First-principles data

Compound; Symmetry; Functional; Result
tetragonal CaCrRhP2 (calcium chromium rhodium phosphide); I-4m2; r²SCAN; volume 15.9 Å3/atom
cubic CuCr4GeS8; F-43m; r²SCAN; "L* value 67; a* -7; CIE 1976 b* coordinate 3; C* value in CIELAB color space 8"
In2NpBr4Cl2; C2/m; r2SCAN+U; "NN Np–Cl separation 2.58 Å; NN Np–Br separation 2.79 Å; NN In–Cl separation 3.17 Å"
tetragonal intermetallic CaHfPt2; P4/mmm; r²SCAN; "DOS at the Fermi level (SOC included) 0.53 per eV per atom; spin-orbit-corrected cohesive energy E_coh 5.66 eV/atom"
La2PS; Pmmn; r2SCAN+rVV10; "NN La–P separation 2.93 Å; NN La–S separation 2.98 Å"
tetragonal intermetallic Ag2Au3; P4/m; r²SCAN; "λ_dip (reflectance) 450 nm; minimum reflectance of the dip 37 %"
In2VBr4; Pbam; r2SCAN+U+rVV10; "E_hull 23 meV/atom; calculated density 4.79 g/cm³"
monoclinic intermetallic Cu5Au2Al2; C2/m; r²SCAN; "electron occupation of the 3d subshell per copper atom 9.8; centre of gravity of the occupied Cu 3d states with respect to the Fermi energy -3.22 eV; electron occupation of the 5d subshell per gold atom 9.6; centre of gravity of the occupied Au 5d states with respect to the Fermi energy -5.39 eV; electron occupation of the 3p subshell per aluminum atom 2.7; centre of gravity of the occupied Al 3p states with respect to the Fermi energy -4.06 eV"
MnGa2Al6; P-62m; r²SCAN; volume 15.6 Å3/atom
orthorhombic YMgSi2 (yttrium magnesium silicide); Pnma; r²SCAN; "interband contribution to ε_2 at 3 eV 20; interband contribution to ε_2 at 5 eV 9.8"
orthorhombic W2RhB2 (tungsten rhodium boride); Immm; r²SCAN; "interband contribution to ε_2 at 0.5 eV 45; interband contribution to ε_2 at 0.75 eV 40; interband contribution to ε_2 at 1 eV 44; interband contribution to ε_2 at 1.25 eV 38; interband contribution to ε_2 at 1.5 eV 29; interband contribution to ε_2 at 2 eV 32"
monoclinic Ca6Ag2AuN (calcium silver gold nitride); P2_1/c; r²SCAN; "orbital-resolved DOS at E_F for Ca 3d (eV⁻¹ per Ca atom) 0.25; orbital-resolved DOS at E_F for Ag 4d (eV⁻¹ per Ag atom) 0.009; orbital-resolved DOS at E_F for Au 5d (eV⁻¹ per Au atom) 0.014; orbital-resolved DOS at E_F for N 2p (eV⁻¹ per N atom) 0.087"
rhombohedral NpIClF; R3m; r2SCAN+rVV10; "calculated direct band gap 1.98 eV; calculated band gap with SOC 1.76 eV"
La4Os6O19; I23; r²SCAN; DOS at the Fermi level 0.030 per eV per atom
triclinic V2Br5Cl; P1; r2SCAN+U+rVV10 shifted to the HSE06 gap; "calculated offset of the absorption onset above the band gap 0.15 eV; threshold energy for direct absorption of 10 per micrometer 2.86 eV; α_direct at λ = 589 nm 0.00 per μm; photovoltaic efficiency limit of a 0.5 μm film from direct optical transitions 8.4 %"
LaBiS; P4/nmm; r2SCAN+rVV10; "reflectance (λ = 450 nm) 33 %; reflectance (λ = 550 nm) 46 %; reflectance (λ = 633 nm) 43 %; reflectance (λ = 650 nm) 46 %"